DFT results

We ran PBE0-D3(BJ)//ωB97X-D3(BJ) on the gas-phase dissociative ionization e⁻ + NEtMe → MeN=CH2 + CH3⁺ + 2 e⁻ (parent molecule: ethylmethylaminyl radical) (remark: not checked against measurements) and found that its thermochemical threshold Eth(0 K) is 11.17 eV.
When the dissociation of adsorbed HCOOH into adsorbed CHOH and O on F-precovered Ir(111) (11.6 F atoms per nm²) (slab area 1.03 × 10⁻¹⁴ cm² per cell) is calculated with harmonic transition-state theory on rev-vdW-DF2 (remark: this method missed its lab check on clean surfaces' barriers), the log₁₀ of the forward rate constant kf (s⁻¹) at 200 °C is -6.1, the log₁₀ of the forward rate constant kf (s⁻¹) at 300 °C is -2.9, the log₁₀ of the forward rate constant kf (s⁻¹) at 400 °C is -0.6 and the log10(k_rev/s⁻¹) at 300 °C, per site at unit coverages is 0.5.
We ran HSE06 hybrid DFT on the Fᵢ–V_Ge complex in diamond-cubic germanium (at the measured lattice, charge -2, spin 1/2, about C1 symmetry, nucleus: Ge with 4 Ge at 2.46 to 2.54 Å, 5.61 Å from the atom with the most spin) (remark: probably depends on the cell's size; sensitive to the k-mesh; the isotropic part lacks core polarization) and found that its smallest-magnitude principal value of the ⁷³Ge hyperfine tensor is -28.7 MHz, its intermediate-magnitude principal value of the ⁷³Ge hyperfine tensor is -29.4 MHz and its largest-magnitude principal value of the ⁷³Ge hyperfine tensor is -38.0 MHz.
We ran r2SCAN+rVV10 on the reaction Si2H6(g) → Si2H5* + H* (dissociative adsorption) at two neighbouring top atoms (bare Si and bare Si) on Si(111) surface with its remaining dangling bonds terminated by H (slab model with a 1.15 nm² lateral cell) (remark: the saddle may be that of another motion) and found that its R(Si-Si) in the transition-state geometry, new bond is 3.52 angstrom, its R(H-Si) in the transition-state geometry, new bond is 1.75 angstrom, its TS bond length of the Si–H bond that is cleaved is 1.62 angstrom and its lower bound on the magnitude of the imaginary frequency at the transition state is 41 cm⁻¹.